First-principles data

Task: estimate the r²SCAN+SOC result for L12-ordered NiPt3 (remark: doubtful).
Answer: magnetic moment 0.42 μB/atom

Task: estimate the LDA result for Ba2Fe2OSe2F2 in I4/mmm.
Answer: magnetic moment 0.86 μB/atom

Task: estimate the r²SCAN+rVV10 result for Ir2Ni in P-3m1.
Answer: magnetic moment 0.19 μB/atom

Task: estimate the r2SCAN result for Fe5Ge in P-3m1.
Answer: magnetic moment 2.15 μB/atom